Calculated properties

Calculations on GaAlTe2 (I4/mcm) with r2SCAN yield a net magnetic moment μ of 0.00 μB/atom. Calculations on MnO(OH) (Pmn21, #31) with r2SCAN+U+rVV10 yield a net magnetic moment μ of 0.00 μB/atom. With PBE, we obtain for Mg3AlBN4 (P2/m) a net magnetic moment μ of 0.00 μB/atom. Calculations on CdZrF6 (R-3, #148) with r2SCAN+U yield a net magnetic moment μ of 0.00 μB/atom. Calculations on Tl3Cd2AsI4 (P-4m2, #115) with r2SCAN+rVV10 yield a net magnetic moment μ of 0.00 μB/atom. Calculations on CaHfPt2Sb2 (P-4m2, #115) with optB86b-vdW yield a net magnetic moment μ of 0.00 μB/atom. Calculations on Li4PrZnSb3 (R3m) with r2SCAN (remark: 4f moments left out) yield a net magnetic moment μ of 0.00 μB/atom. Calculations on WS2 (P21/m, #11) with PBE yield a net magnetic moment μ of 0.00 μB/atom.